[transition-state theory on optB88-vdW//r²SCAN+rVV10] bare Mo(110), bis(ethylcyclopentadienyl)ruthenium adsorbed on a full inhibitor layer of butanal (bound by butanal → C4H7O* + ½ H2; 5.9 per nm²), 1.54 nm² cell (remark: not checked against measurements; with estimated vibrations): log10 of the rate constant for non-dissociative desorption in s⁻¹ at 150 °C = 10.3, log10 of the rate constant for non-dissociative desorption in s⁻¹ at 250 °C = 11.8, log10 of the rate constant for non-dissociative desorption in s⁻¹ at 350 °C = 12.9
[CCSD(T)//ωB97X-D3(BJ)] electron-impact ion-pair formation from gas-phase V(SH)4 yielding V(SH)3⁺ and SH⁻ (remark: not checked against measurements; some of this molecule's thresholds have a large triples correction; spin-contaminated): 0 K thermochemical threshold energy = 8.62 eV
[one-shot HSE06 on r²SCAN+rVV10 orbitals and geometries] freestanding (001)-oriented nonpolar Pbcn Hf0.5Zr0.5O2 thin film with a thickness of 6 cation layers, orientation given in the axes of a 5.0 × 5.7 × 5.2 Å cell, Hf planes alternating with Zr planes, both faces clean (remark: not checked against measurements; the k-mesh can miss a band edge): average ionization potential of the two surfaces = 7.61 eV, electron affinity χ (two-surface average) = 2.38 eV, calculated electronic band gap (counting any surface states) = 5.2 eV
[r²SCAN+rVV10] clean (100)-oriented TiN surface, reaction Hf(MeCp)2Me(OMe) → Hf(MeCp)2Me* + OMe* (Hf(MeCp)2Me(OMe) = methoxo(methyl)bis(methylcyclopentadienyl)hafnium), 1.16 nm² supercell (remark: not checked against measurements): annealed-surface reaction energy, separated reactants to adsorbed products = -1.31 eV